Computed values

According to optPBE-vdW, K1 Lu1 O2 in P63/mmc, No. 194 has a calculated band-gap energy of 3.68 eV.
At the r2SCAN level, Ag1 Br1 Cl3 Ga1 in P1, No. 1 (ε_[100] = +2%, uniaxial) shows a calculated direct band gap of 3.708 eV.
According to PBEsol, Li1 Ni1 Sc1 Sn1 in F-43m, No. 216 (remark: doubtful) has an average high-frequency dielectric constant of 21.74 and a static refractive index n(0) averaged over directions of 4.663.
At the LAK level, Ag1 Ca1 Co1 H6 in F-43m, No. 216 shows a me* of 0.84 m0.
According to revTPSS, As2 Cu3 Y1 in P-3m1, No. 164 has a calculated band-gap energy of 0.00 eV.
At the r2SCAN level, Hf2 In1 N1 in R3m, No. 160 shows an average DOS within approximately ±0.2 eV of the Fermi level of 0.356 states/eV per atom, an average Fermi velocity of 5.053 10⁵ m/s, a free-carrier plasma energy averaged over all directions of 4.060 eV, an intraband plasma frequency ωp (E ∥ ab) of 4.431 eV, an intraband plasma frequency ωp (E ∥ c) of 3.193 eV and an orientation-averaged ρλ product of 17.14 10⁻¹⁶ Ω m².
At the PBEsol+DMFT level, Hf2 Mo1 in Cmcm, No. 63 (ε_[010] = +2%, uniaxial) shows a largest long-lived d-shell local moment in the paramagnetic state of 0.164 μ_B, a largest unscreened (instantaneous) d-shell local moment of 1.725 μ_B and a quasiparticle mass renormalisation of 1.071.
At the r2SCAN level, Cu5 Ni1 in P2/m, No. 10 shows an average DOS within approximately ±0.2 eV of the Fermi level of 0.412 states/eV per atom.